DFT results

Within HSE06, the (101) surface plane of tetragonal RhPd₅ in P4/mmm (film 5.3 angstroms in thickness) is found to have a work function of 5.07 eV.
Within PBEsol, the (101) surface of Nb5Te4 in I4/m (13.7 Å film) is found to have a work function of 3.92 eV.
A (101) surface slab of TaIr (thickness ≈ 11 Å, indexed as {210} in the underlying cubic cell) was studied in PBEsol, where its work function equals 4.90 eV.
Within PBEsol, the (100) surface plane of tetragonal ordered Ta₀.₁₂₅Nb₀.₈₇₅ in I4/mmm (film 4.6 angstroms in thickness) is found to have a work function of 4.51 eV.